With r²SCAN, we obtain for MgCd2ZnTe4 (P-42m) a volume of 33.1 Å³ per atom. With TM, we obtain for AgRh2Ti3 (No. 123) a spin polarisation near the Fermi level of 6.93 % and a largest spin moment on one atom of 0.536 μB.